At the PBEsol level, a (10$\bar{1}$0) slab of Ta$_{2}$WN$_{3}$ (≈9-Å-thick layer, indices in the ordered crystal's lattice basis) shows a lattice constant a of 2.884 Å, a lattice constant b of 5.155 Å, a mean distance to the nearest neighbour of 2.013 Å and a height between the outermost atoms of 7.923 Å.
According to PBEsol, monoclinic AgAl$_{3}$ [No. 12] has a lattice constant a of 18.52 Å, a lattice constant b of 2.921 Å, a lattice constant c of 4.840 Å, a density of 4.822 g/cm³, a mean distance to the nearest neighbour of 2.750 Å and a β of the conventional cell of 96.66 °.
At the rev-vdW-DF2 level, alpha-SnO shows a lattice constant a of 3.846 Å, a lattice constant c of 4.845 Å, a density of 6.244 g/cm³, a mean distance to the nearest neighbour of 2.246 Å and a mean spacing of the layers of 4.845 Å. When SnO (P4/nmm) is measured, a = 3.8, c = 4.84 Å (tetragonal) and the density is 6.446 g/cm³ (tetragonal).
At the r2SCAN level, Nb6BiSb [Pm-3] shows a lattice constant a of 5.315 Å.
According to PBE+D3(BJ), Bi substituting for Se (site 2 of 3) in Mo4S5Se3 [P3m1] (1 in 9) has a lattice constant a of 3.190 Å, a lattice constant c of 25.04 Å, a mean distance from the doped site to its 3 nearest neighbours of 2.887 Å and a change in volume per atom of 1.214 %.
At the r2SCAN level, cubic CaScPt$_{4}$ [No. 216] shows a lattice constant a of 7.564 Å.
According to PBE, rhombohedral TaAl [No. 166] has a lattice constant a of 2.922 Å and a lattice constant c of 14.08 Å.
According to r2SCAN, Pt substituting for Pd in PdPb2 [I4/mcm] (25% Pt) has a lattice constant a of 6.952 Å, a lattice constant c of 5.895 Å, a mean distance from the doped site to its 10 nearest neighbours of 2.979 Å and a change in volume per atom of 0.161 %.